Formula; Space group; System; Method; Remark; Substitution energy [eV]
ordered Ta0.5Nb0.5N; P-6, hexagonal; O substitutional on N (ON), sublattice concentration 1/18; PBE; doubtful: it includes the strain energy of another functional's geometry; -0.75